formula & system & theory & remark & distance between the attacked Zn and the leaving O [angstrom] & internuclear distance r between the attacked zinc and the chlorine of the attacking molecule [angstrom] & internuclear distance r from the transferred H to the Cl of the attacking molecule [angstrom] & d(O_leaving–H_transferred) [angstrom] \\
\hline
amorphous phase of InGaZnO4 & reaction Zn-O + HCl → Zn-Cl + H-O of one molecule with one Zn-O bond, post-reaction, one 2.01 Å Zn–O bond taken as typical, attacked Zn bonded to 4 O, leaving O to 2 Zn and 2 In angled at 107°, 118°, 127° from the bond & r2SCAN+rVV10 & a learned potential made the glass; other bonds change too; the molecule falls apart with no barrier & 3.71 & 2.41 & 3.05 & 0.98 \\